Q: What does r2SCAN give for the RbNaTiO3 (10-1) surface (C2/c) (outermost layer O, subsurface RbNaTiO)?
A: The occupied surface-state level above the bulk VBM is 0.39 eV and the direction-averaged surface stress (tensile positive) is 1.0 N/m.

Task: estimate the r2SCAN result for the barium hydroxybromide (101) surface (Pnma) (outermost layer Br, subsurface H).
Answer: occupied surface-state level above the bulk VBM 0.29 eV and direction-averaged surface stress (tensile positive) 0.3 N/m

Q: What does r2SCAN+U give for the (110) surface of ScZrMoO6 (P42nm) (ending in O over 2 O)?
A: The occupied surface-state level above the bulk VBM is 0.20 eV and the direction-averaged surface stress (tensile positive) is 0.9 N/m.

Task: estimate the r2SCAN result for the Cd2UO5 (100) surface (C2/c) (outermost layer O, subsurface Cd).
Answer: occupied surface-state level above the bulk VBM 0.20 eV and direction-averaged surface stress (tensile positive) -0.6 N/m